Simulation summary

La2MnAl8 (P4/mmm, #123) by r²SCAN+rVV10 → net moment 0.22 μB/atom